| Formula | Space group | Method | Remark | Semi-local surface gap normalised to the bulk value, E_g,surf/E_g,bulk [%] |
|---|---|---|---|---|
| Be2GaPN4 | Pmn21 | derived from a search for surface states (r2SCAN) | - | 94 |
| Mg₃(BO₃)₂ | Pnnm, No. 58 | derived from a search for surface states (r2SCAN) | - | 84 |
| ZnAl₂Te₄ | Pmn2₁, No. 31 | derived from a search for surface states (r2SCAN) | - | 100 |
| thortveitite-type In₂Si₂O₇ | - | derived from a search for surface states (r2SCAN) | - | 82 |
| CaHfN2 | P4/nmm | derived from a search for surface states (r2SCAN) | may differ on a face or cut of like energy | 96 |
| Mg6ZnAlSbTe7 | Pmn21 | derived from a search for surface states (r2SCAN+rVV10) | may differ on a face or cut of like energy | 100 |
| Be2Si2As3P | C2 | derived from a search for surface states (r2SCAN) | may differ on a face or cut of like energy | 47 |
| BaH₂ | Fm3̄m, No. 225 | derived from a search for surface states (r2SCAN) | - | 100 |
| RaAgAuGeS₄ | P2₁, No. 4 | derived from a search for surface states (r2SCAN) | - | 100 |
| BeGa₄P₄Se | Pmn2₁, No. 31 | derived from a search for surface states (r2SCAN) | - | 98 |
| delafossite CuScO₂ | R3̄m, No. 166 | derived from a search for surface states (r2SCAN) | - | 96 |
| Mg4InPTe4 | P21 | derived from a search for surface states (r2SCAN) | may differ on a face or cut of like energy | 93 |
| IrSiS | P2₁/c, No. 14 | derived from a search for surface states (r2SCAN) | - | 72 |
| BaWO₄-II | - | derived from a search for surface states (r2SCAN) | - | 98 |
| Sn(SO₄)₂ | Pa3̄, No. 205 | derived from a search for surface states (r2SCAN) | - | 49 |
| Ca₃MgCdO₅ | P3m1, No. 156 | derived from a search for surface states (r2SCAN) | a learned potential puts a cut that couldn't be used 0.39 J/m² lower | 92 |
| Mg₄InSbTe₄ | Imm2, No. 44 | derived from a search for surface states (r2SCAN) | may differ on a face or cut of like energy | 98 |
| Mg₃SeS₂ | Immm, No. 71 | derived from a search for surface states (r2SCAN+rVV10) | may differ on a face or cut of like energy | 93 |
| CdGeN₂ | I4̄2d, No. 122 | derived from a search for surface states (r2SCAN) | may differ on a face or cut of like energy | 87 |
| SrSO4 | P21/c | derived from a search for surface states (r2SCAN) | may differ on a face or cut of like energy | 94 |
| SiO(SO₄) | C2/c, No. 15 | derived from a search for surface states (r2SCAN) | - | 92 |